Calculated properties

Calculations on Mg4ScO5 (magnesium scandium oxide) (R-3m, rhombohedral) with r2SCAN yield a net magnetization of 0.00 μ_B/atom. With HSE06, we obtain for MgGeN2 (I-42d) (temperature: 300, grain: 20) a lattice thermal conductivity along the c axis at 300 K (BTE, HSE06) of 72.50 W/m·K.